Relaxed structures from a DFT study of Mg on B's site next to Si on B's site in BN (F-43m)

They can include metastable forms, forms that only their symmetry keeps from distorting, and reference structures, such as a clean host or a free molecule. Many lattices were held, and may come from another functional. Learned potentials proposed many of the starting structures, and made any amorphous part.

A supercell with the defect (46 B, 1 Mg, 48 N and 1 Si atoms), relaxed in r2SCAN:
96
Lattice="7.2196 -3.6098 3.6098 7.2196 -1.8049 -5.4147 0 9.0245 -1.8049" pbc="T T T"
N 8.052 4.441 -6.242
N 6.186 6.156 -6.163
B 7.22 1.792 -5.411
B 9.025 3.572 -5.375
B 5.401 7.181 -5.393
B 7.149 5.382 -5.341
N 6.328 0.899 -4.516
N 9.966 0.936 -4.507
N 8.127 2.69 -4.493
N 6.304 4.467 -4.455
N 9.928 4.512 -4.51
N 4.497 6.308 -4.49
N 8.279 -0.758 -4.364
B 10.845 -3.599 -3.584
B 7.261 0.025 -3.584
B 10.827 0.005 -3.594
B 5.424 1.795 -3.607
B 9.037 1.805 -3.596
B 12.615 1.779 -3.569
B 3.611 3.595 -3.603
B 7.216 3.588 -3.585
B 10.846 3.609 -3.608
B 5.406 5.398 -3.59
B 9.022 5.417 -3.604
B 3.632 7.217 -3.642
B 9.043 -1.733 -3.544
N 2.774 6.225 -2.771
N 8.117 -2.708 -2.695
N 11.705 -2.67 -2.699
N 6.325 -0.907 -2.707
N 9.949 -0.888 -2.657
N 13.523 -0.917 -2.704
N 4.52 0.9 -2.713
N 8.13 0.926 -2.678
N 11.709 0.869 -2.695
N 2.707 2.704 -2.705
N 6.324 2.691 -2.698
N 9.94 2.707 -2.706
N 4.519 4.485 -2.7
N 8.126 4.507 -2.706
N 6.31 6.317 -2.708
Mg 14.376 -5.351 -1.788
B 12.617 -3.578 -1.848
B 7.214 -1.802 -1.802
B 10.826 -1.791 -1.786
B 5.42 0.004 -1.818
B 9.026 0.005 -1.794
B 12.621 -0.019 -1.785
B 3.613 1.806 -1.807
B 7.224 1.801 -1.81
B 10.825 1.794 -1.799
B 1.8 3.599 -1.8
B 5.418 3.598 -1.809
B 9.035 3.606 -1.819
B 3.629 5.372 -1.815
B 7.216 5.418 -1.813
Si 1.809 7.206 -1.813
N 11.75 -4.516 -0.918
N 9.93 -2.707 -0.903
N 4.508 -0.896 -0.913
N 8.121 -0.897 -0.905
N 11.737 -0.915 -0.884
N 2.713 0.908 -0.906
N 6.318 0.911 -0.913
N 9.928 0.885 -0.901
N 0.9 2.708 -0.901
N 4.519 2.709 -0.903
N 8.124 2.683 -0.931
N 2.708 4.506 -0.898
N 6.307 4.515 -0.925
N 9.96 4.515 -0.941
N 4.472 6.321 -0.943
B 7.214 3.595 -0.063
B 10.851 -3.613 -0.022
B 5.405 -1.794 -0.016
B 9.019 -1.8 -0.008
B 3.637 0.042 -0.008
B 7.207 0.011 -0.02
B 1.833 1.836 0.036
B 5.419 1.814 -0.004
B 9.018 1.766 -0.036
B 3.632 3.62 0.012
B 5.39 5.456 -0.034
N 8.188 4.455 0.688
N 8.119 -2.691 0.877
N 6.308 -0.86 0.858
N 4.519 0.923 0.899
N 8.119 0.898 0.901
N 6.323 2.707 0.904
N 4.529 4.525 0.905
N 2.763 -0.826 0.966
B 9.045 -3.595 1.737
B 7.18 -1.768 1.764
B 5.402 0.01 1.796
B 7.182 1.77 1.805
N 6.162 -2.538 2.527

A supercell with the defect (46 B, 1 Mg, 48 N and 1 Si atoms), relaxed in HSE06:
96
Lattice="7.2196 -3.6098 3.6098 7.2196 -1.8049 -5.4147 0 9.0245 -1.8049" pbc="T T T"
N 8.05 4.44 -6.24
N 6.185 6.154 -6.161
B 7.22 1.792 -5.41
B 9.025 3.571 -5.375
B 5.4 7.182 -5.391
B 7.15 5.38 -5.339
N 6.328 0.898 -4.515
N 9.966 0.936 -4.507
N 8.127 2.689 -4.493
N 6.304 4.466 -4.454
N 9.928 4.512 -4.51
N 4.497 6.308 -4.49
N 8.281 -0.757 -4.362
B 10.846 -3.599 -3.584
B 7.26 0.026 -3.583
B 10.827 0.005 -3.595
B 5.424 1.795 -3.607
B 9.037 1.805 -3.596
B 12.613 1.777 -3.57
B 3.611 3.595 -3.603
B 7.216 3.587 -3.584
B 10.845 3.609 -3.608
B 5.406 5.398 -3.59
B 9.022 5.417 -3.603
B 3.631 7.217 -3.642
B 9.045 -1.734 -3.543
N 2.776 6.223 -2.773
N 8.117 -2.708 -2.695
N 11.705 -2.67 -2.698
N 6.324 -0.907 -2.707
N 9.949 -0.888 -2.656
N 13.523 -0.917 -2.703
N 4.52 0.9 -2.713
N 8.13 0.926 -2.678
N 11.709 0.869 -2.695
N 2.707 2.704 -2.706
N 6.323 2.691 -2.698
N 9.94 2.707 -2.707
N 4.519 4.484 -2.7
N 8.126 4.507 -2.706
N 6.31 6.317 -2.708
Mg 14.376 -5.351 -1.788
B 12.615 -3.576 -1.847
B 7.214 -1.802 -1.802
B 10.826 -1.791 -1.786
B 5.42 0.003 -1.817
B 9.026 0.005 -1.794
B 12.622 -0.018 -1.785
B 3.613 1.806 -1.807
B 7.224 1.801 -1.809
B 10.825 1.794 -1.799
B 1.8 3.599 -1.8
B 5.418 3.598 -1.809
B 9.035 3.606 -1.818
B 3.629 5.372 -1.816
B 7.216 5.418 -1.813
Si 1.81 7.205 -1.813
N 11.75 -4.516 -0.918
N 9.93 -2.707 -0.903
N 4.507 -0.896 -0.913
N 8.121 -0.897 -0.905
N 11.737 -0.915 -0.884
N 2.712 0.908 -0.906
N 6.317 0.911 -0.913
N 9.928 0.885 -0.902
N 0.9 2.708 -0.901
N 4.519 2.709 -0.903
N 8.124 2.683 -0.932
N 2.708 4.506 -0.899
N 6.306 4.515 -0.925
N 9.961 4.515 -0.942
N 4.472 6.322 -0.943
B 7.213 3.593 -0.064
B 10.851 -3.613 -0.022
B 5.405 -1.794 -0.016
B 9.019 -1.8 -0.008
B 3.637 0.042 -0.007
B 7.208 0.012 -0.021
B 1.835 1.837 0.035
B 5.419 1.814 -0.004
B 9.018 1.766 -0.036
B 3.632 3.62 0.011
B 5.389 5.456 -0.036
N 8.189 4.454 0.684
N 8.119 -2.69 0.877
N 6.308 -0.86 0.858
N 4.519 0.923 0.899
N 8.119 0.899 0.901
N 6.323 2.707 0.904
N 4.529 4.525 0.905
N 2.765 -0.824 0.968
B 9.047 -3.594 1.735
B 7.181 -1.766 1.762
B 5.402 0.01 1.797
B 7.182 1.77 1.805
N 6.159 -2.536 2.525

A supercell with the defect (46 B, 1 Mg, 48 N and 1 Si atoms), relaxed in PBEsol:
96
Lattice="7.2196 -3.6098 3.6098 7.2196 -1.8049 -5.4147 0 9.0245 -1.8049" pbc="T T T"
N 8.047 4.436 -6.236
N 6.184 6.152 -6.16
B 7.22 1.792 -5.41
B 9.025 3.571 -5.375
B 5.4 7.183 -5.392
B 7.151 5.38 -5.338
N 6.328 0.898 -4.515
N 9.967 0.937 -4.508
N 8.127 2.688 -4.492
N 6.304 4.465 -4.453
N 9.928 4.512 -4.509
N 4.497 6.308 -4.49
N 8.283 -0.756 -4.361
B 10.846 -3.6 -3.583
B 7.258 0.025 -3.583
B 10.826 0.004 -3.595
B 5.424 1.795 -3.606
B 9.037 1.804 -3.596
B 12.613 1.777 -3.572
B 3.611 3.595 -3.604
B 7.217 3.586 -3.584
B 10.846 3.609 -3.608
B 5.405 5.398 -3.59
B 9.022 5.416 -3.603
B 3.63 7.218 -3.641
B 9.044 -1.737 -3.542
N 2.777 6.221 -2.776
N 8.118 -2.709 -2.695
N 11.705 -2.669 -2.697
N 6.324 -0.907 -2.707
N 9.949 -0.888 -2.655
N 13.522 -0.918 -2.703
N 4.519 0.9 -2.713
N 8.13 0.926 -2.677
N 11.709 0.869 -2.695
N 2.707 2.704 -2.706
N 6.323 2.69 -2.698
N 9.941 2.707 -2.707
N 4.519 4.483 -2.7
N 8.126 4.507 -2.705
N 6.31 6.317 -2.708
Mg 14.374 -5.35 -1.787
B 12.616 -3.576 -1.846
B 7.214 -1.802 -1.802
B 10.826 -1.79 -1.785
B 5.419 0.003 -1.817
B 9.025 0.005 -1.795
B 12.622 -0.018 -1.785
B 3.613 1.806 -1.808
B 7.223 1.801 -1.809
B 10.825 1.794 -1.799
B 1.8 3.599 -1.801
B 5.418 3.597 -1.81
B 9.035 3.606 -1.818
B 3.628 5.371 -1.816
B 7.216 5.418 -1.813
Si 1.808 7.207 -1.811
N 11.751 -4.516 -0.918
N 9.93 -2.708 -0.903
N 4.507 -0.896 -0.913
N 8.121 -0.896 -0.906
N 11.737 -0.915 -0.883
N 2.712 0.908 -0.906
N 6.317 0.911 -0.913
N 9.928 0.885 -0.902
N 0.9 2.708 -0.902
N 4.519 2.709 -0.903
N 8.124 2.683 -0.932
N 2.708 4.506 -0.899
N 6.305 4.515 -0.926
N 9.961 4.516 -0.942
N 4.471 6.322 -0.944
B 7.211 3.593 -0.065
B 10.852 -3.612 -0.022
B 5.405 -1.794 -0.016
B 9.02 -1.799 -0.009
B 3.637 0.042 -0.007
B 7.208 0.013 -0.021
B 1.835 1.837 0.033
B 5.419 1.814 -0.004
B 9.017 1.767 -0.036
B 3.632 3.62 0.01
B 5.389 5.454 -0.037
N 8.186 4.457 0.679
N 8.119 -2.689 0.876
N 6.308 -0.859 0.857
N 4.52 0.924 0.899
N 8.119 0.899 0.901
N 6.323 2.707 0.904
N 4.53 4.525 0.905
N 2.768 -0.82 0.972
B 9.048 -3.591 1.734
B 7.183 -1.766 1.761
B 5.402 0.009 1.797
B 7.182 1.77 1.805
N 6.158 -2.535 2.522

A supercell with the defect (46 B, 1 Mg, 48 N and 1 Si atoms), relaxed in RPBE:
96
Lattice="7.2196 -3.6098 3.6098 7.2196 -1.8049 -5.4147 0 9.0245 -1.8049" pbc="T T T"
N 8.048 4.437 -6.237
N 6.185 6.153 -6.16
B 7.22 1.792 -5.41
B 9.026 3.571 -5.375
B 5.4 7.183 -5.392
B 7.151 5.381 -5.339
N 6.328 0.897 -4.515
N 9.967 0.937 -4.508
N 8.127 2.688 -4.492
N 6.304 4.465 -4.453
N 9.928 4.512 -4.51
N 4.497 6.308 -4.49
N 8.282 -0.756 -4.362
B 10.846 -3.6 -3.584
B 7.259 0.025 -3.583
B 10.826 0.004 -3.595
B 5.424 1.795 -3.607
B 9.037 1.804 -3.596
B 12.614 1.778 -3.571
B 3.611 3.595 -3.603
B 7.217 3.586 -3.584
B 10.846 3.609 -3.608
B 5.405 5.398 -3.59
B 9.022 5.416 -3.603
B 3.63 7.219 -3.641
B 9.044 -1.736 -3.543
N 2.777 6.222 -2.775
N 8.118 -2.708 -2.695
N 11.705 -2.669 -2.698
N 6.324 -0.907 -2.708
N 9.949 -0.888 -2.655
N 13.522 -0.918 -2.703
N 4.519 0.9 -2.713
N 8.13 0.926 -2.677
N 11.709 0.869 -2.695
N 2.707 2.704 -2.706
N 6.323 2.69 -2.698
N 9.941 2.707 -2.707
N 4.519 4.484 -2.7
N 8.126 4.507 -2.705
N 6.31 6.317 -2.708
Mg 14.374 -5.349 -1.787
B 12.616 -3.577 -1.846
B 7.214 -1.802 -1.802
B 10.826 -1.79 -1.785
B 5.419 0.003 -1.817
B 9.025 0.005 -1.795
B 12.622 -0.018 -1.785
B 3.613 1.806 -1.808
B 7.224 1.801 -1.809
B 10.826 1.794 -1.799
B 1.8 3.599 -1.801
B 5.418 3.597 -1.809
B 9.035 3.606 -1.818
B 3.628 5.371 -1.816
B 7.216 5.418 -1.813
Si 1.808 7.207 -1.811
N 11.752 -4.516 -0.918
N 9.93 -2.708 -0.903
N 4.507 -0.896 -0.913
N 8.121 -0.897 -0.906
N 11.737 -0.915 -0.883
N 2.711 0.908 -0.906
N 6.317 0.911 -0.913
N 9.928 0.885 -0.902
N 0.9 2.707 -0.902
N 4.519 2.709 -0.903
N 8.124 2.683 -0.932
N 2.708 4.506 -0.899
N 6.305 4.515 -0.926
N 9.961 4.515 -0.942
N 4.471 6.322 -0.944
B 7.211 3.593 -0.064
B 10.852 -3.613 -0.022
B 5.405 -1.794 -0.016
B 9.02 -1.799 -0.009
B 3.637 0.042 -0.008
B 7.208 0.013 -0.021
B 1.834 1.836 0.033
B 5.419 1.814 -0.004
B 9.017 1.767 -0.036
B 3.632 3.62 0.01
B 5.389 5.454 -0.036
N 8.186 4.457 0.682
N 8.119 -2.689 0.877
N 6.308 -0.859 0.857
N 4.519 0.924 0.899
N 8.119 0.899 0.901
N 6.323 2.708 0.904
N 4.53 4.525 0.905
N 2.767 -0.822 0.971
B 9.047 -3.592 1.735
B 7.183 -1.766 1.762
B 5.402 0.009 1.797
B 7.182 1.77 1.805
N 6.159 -2.535 2.523
